DFT results

orthorhombic Si2GeO6 (space group C222, no. 21) by DFT-r2SCAN => longest Si bond length in the first coordination shell 1.612 Å
monoclinic SnSi5C4Ge2 (space group Cm, no. 8), +0.75% biaxial strain in the (010) plane by DFT-r2SCAN => longest Si bond length in the first coordination shell 2.280 Å, lattice strain perpendicular to the (010) planes -0.405 %
monoclinic HfTi2SiO8 (space group C2/m, no. 12), -2% biaxial strain in the (001) plane by DFT-PBE => longest Si bond length in the first coordination shell 1.922 Å, lattice strain perpendicular to the (001) planes 2.164 %
Hf2ZrSiO8 (space group Cm), at 10 GPa by DFT-PBE => longest Si bond length in the first coordination shell 1.885 Å, volumetric change -11.40 %
orthorhombic ordered PdGe0.5Si0.5 (space group Pmn21, no. 31), +1.5% uniaxial strain along [001] by DFT-PBEsol => longest Si bond length in the first coordination shell 2.845 Å, mean strain normal to the load axis -0.615 %
monoclinic GeSi3C (space group Cm, no. 8), +3% biaxial strain in the (001) plane by DFT-PBEsol => longest Si bond length in the first coordination shell 2.400 Å, lattice strain perpendicular to the (001) planes -2.164 %
monoclinic SiBr4 (space group P21/c, no. 14), +1% biaxial strain in the (100) plane by r2SCAN+D3(BJ) => longest Si bond length in the first coordination shell 2.196 Å, lattice strain perpendicular to the (100) planes -0.473 %
orthorhombic ordered TiSi0.5Ge0.5 (space group Pmmm, no. 47), -0.75% biaxial strain in the (001) plane by DFT-PBEsol => longest Si bond length in the first coordination shell 2.883 Å, lattice strain perpendicular to the (001) planes 0.885 %
monoclinic GeSi2N4 (space group Pm, no. 6), -2% uniaxial strain along [001] by DFT-PBE => longest Si bond length in the first coordination shell 1.788 Å, mean strain normal to the load axis 0.590 %
orthorhombic RuMo3Si8 (space group Cmmm, no. 65), +2% uniaxial strain along [010] by DFT-PBEsol => longest Si bond length in the first coordination shell 2.610 Å, mean strain normal to the load axis -0.529 %
orthorhombic PtPd2Ni3Si3 (space group Amm2, no. 38) by DFT-PBE => longest Si bond length in the first coordination shell 2.596 Å
monoclinic ordered Sn0.125Si0.875C (space group Cm, no. 8), -1.5% uniaxial strain along [001] by DFT-PBE => longest Si bond length in the first coordination shell 1.972 Å, mean strain normal to the load axis 0.240 %
SiSn (space group Cm), +0.75% biaxial strain in the (001) plane by DFT-r2SCAN => longest Si bond length in the first coordination shell 2.616 Å, lattice strain perpendicular to the (001) planes -0.486 %
orthorhombic HfNb3Si4 (space group Pmmm, no. 47) by DFT-PBEsol => longest Si bond length in the first coordination shell 3.020 Å
orthorhombic NbW3Si8 (space group Cmmm, no. 65), +2% uniaxial strain along [010] by DFT-PBEsol => longest Si bond length in the first coordination shell 2.693 Å, mean strain normal to the load axis -0.391 %
Li4SiGeO6 (space group Cm), +2.4% uniaxial strain along [001] by DFT-PBEsol => longest Si bond length in the first coordination shell 1.703 Å, mean strain normal to the load axis -0.594 %
ZrTiSi4 (space group Amm2), -1.2% biaxial strain in the (001) plane by DFT-PBEsol => longest Si bond length in the first coordination shell 3.083 Å, lattice strain perpendicular to the (001) planes 1.007 %
FeB-type TiSi (space group Pnma, no. 62), -3.6% uniaxial strain along [010] by DFT-PBE => longest Si bond length in the first coordination shell 2.812 Å, mean strain normal to the load axis 1.166 %
monoclinic SnGeSi (space group C2/m, no. 12), +1% biaxial strain in the (001) plane by DFT-PBEsol => longest Si bond length in the first coordination shell 2.595 Å, lattice strain perpendicular to the (001) planes -0.707 %
monoclinic Pt2Ru2GeSi3 (space group Pm, no. 6), +3% biaxial strain in the (001) plane by DFT-r2SCAN => longest Si bond length in the first coordination shell 2.854 Å, lattice strain perpendicular to the (001) planes -2.439 %
SnSiO4 (space group Cmmm), -1% biaxial strain in the (001) plane by DFT-PBEsol => longest Si bond length in the first coordination shell 1.869 Å, lattice strain perpendicular to the (001) planes 0.706 %
orthorhombic MgSiAs2O8 (space group Amm2, no. 38), +1% uniaxial strain along [010] by DFT-r2SCAN => longest Si bond length in the first coordination shell 1.863 Å, mean strain normal to the load axis -0.228 %
Pt2GeSi (space group Pmc21) by DFT-PBE => longest Si bond length in the first coordination shell 2.995 Å
monoclinic ordered NiSi0.25Ge0.75 (space group Pm, no. 6), +3% biaxial strain in the (010) plane by DFT-PBE => longest Si bond length in the first coordination shell 2.477 Å, lattice strain perpendicular to the (010) planes -4.629 %
monoclinic ordered Si0.5Ge0.5 (space group P2/c, no. 13), +3% biaxial strain in the (001) plane by DFT-PBE => longest Si bond length in the first coordination shell 2.855 Å, lattice strain perpendicular to the (001) planes -1.387 %
orthorhombic CoNiSi2 (space group Pmn21, no. 31), +1.5% biaxial strain in the (100) plane by DFT-PBEsol => longest Si bond length in the first coordination shell 2.599 Å, lattice strain perpendicular to the (100) planes -2.682 %
orthorhombic HfSi3O8 (space group Fmm2, no. 42) by DFT-PBEsol => longest Si bond length in the first coordination shell 1.626 Å
monoclinic TiSiN2O (space group Cc, no. 9), +2.4% biaxial strain in the (001) plane by DFT-PBEsol => longest Si bond length in the first coordination shell 1.756 Å, lattice strain perpendicular to the (001) planes -2.216 %
monoclinic ordered Ge0.25Si0.75O2 (space group C2, no. 5), +0.8% biaxial strain in the (001) plane by DFT (LDA) => longest Si bond length in the first coordination shell 1.619 Å, lattice strain perpendicular to the (001) planes 0.138 %
monoclinic ordered Ge0.1875Si0.8125 (space group Cm, no. 8), +2% uniaxial strain along [100] by DFT-PBE => longest Si bond length in the first coordination shell 2.454 Å, mean strain normal to the load axis -0.325 %